Computed values

| Compound | Space group | System | observed | Theory | Remark | Surface energy [J/m²] |
|---|---|---|---|---|---|---|
| tetragonal CsPb2Cl5(110) surface | - | - | - | r2SCAN+rVV10 | - | 0.3 |
| hexagonal Pt3B(11-21) surface | #182 | - | - | r2SCAN | - | 1.5 |
| monoclinic Cu3AsSeS3(20-1) surface | #8 | - | - | r2SCAN | - | 0.3 |
| tetragonal NaGdO2(101) surface | #141 | - | - | r2SCAN | - | 0.8 |
| rhombohedral Zn3Al2S6(01-12) surface | #146 | - | - | r2SCAN | - | 0.7 |
| Hf2SnC MAX phase | P63/mmc | (10-10) surface | - | PBEsol | - | 1.8 |
| cubic HfNiBi(111) surface | #216 | spin polarisation off | - | r2SCAN+rVV10 | - | 1.1 |
| Y2InGe2 | P4/mbm | (211) surface | - | r2SCAN | - | 0.9 |
| orthorhombic Ag2SnSe3(010) surface | #36 | - | - | r2SCAN | perhaps lowered by a distortion | 0.2 |
| monoclinic K2Cd3GeP4(010) surface | #8 | - | - | r2SCAN | - | 0.4 |
| Ca3SnSi2O9 | P21/c | (10-1) surface | - | r2SCAN | - | 1.1 |
| MnP-type IrSi | Pnma | (010) surface | - | LDA | - | 2.3 |
| tetragonal KAg2SbS4(001) surface | #121 | - | - | r2SCAN | may be polar | 0.6 |
| orthorhombic LaYO3(111) surface | #73 | - | - | r2SCAN | - | 0.8 |
| tetragonal Ba15SrCu32O32(001) surface | #119 | - | - | r2SCAN | - | 0.8 |
| Zn2SiO4 phase III(310) surface | - | - | - | r2SCAN | - | 0.9 |
| orthorhombic Y3GeSe2(103) surface | #71 | - | - | r2SCAN+rVV10 | - | 0.9 |
| MgCdSn2As4 | I-4 | (101) surface | - | r2SCAN | may be polar | 0.7 |
| orthorhombic Mg2InAsN4(010) surface | #31 | - | - | r2SCAN | - | 1.4 |
| orthorhombic Rb2Zn3S4(001) surface | #72 | - | - | r2SCAN+rVV10 | may be polar | 1.2 |
| tetragonal Zn5SeS4(130) surface | #82 | - | - | r2SCAN+rVV10 | - | 0.8 |
| cubic TmNiSb(100) surface | #216 | spin polarisation off | - | r2SCAN | may be polar | 1.4 |
| tetragonal RhAu8(110) surface | #139 | - | - | r2SCAN+rVV10 | - | 1.4 |
| Ti | Pm-3n | (100) surface | Ti (phase not stated): mean surface energy = 1.7 J/m² (high temperature, printed temperature unit doubtful) | r2SCAN | - | 1.7 |